Q: What does PBEsol on HSE06 geometries give for the vacancy–vacancy complex (VSi–VSi) in diamond cubic elemental silicon (space group Fd-3m, cubic) (charge -1, spin 1/2, about Cs symmetry, nucleus: Si with 4 Si at 2.36 Å, 9.69 Å from the atom with the most spin) (remark: the ground state is unsure; may not be the lowest state of this charge; another electronic state than HSE06's; may be spin-contaminated; not the lowest state that a search found; the isotropic part lacks core polarization)?
A: The ²⁹Si Fermi contact term is 0.80 MHz and the axial spin-dipolar term b of the ²⁹Si A-tensor (A∥ = a<sub>iso</sub> + 2b) is 0.18 MHz.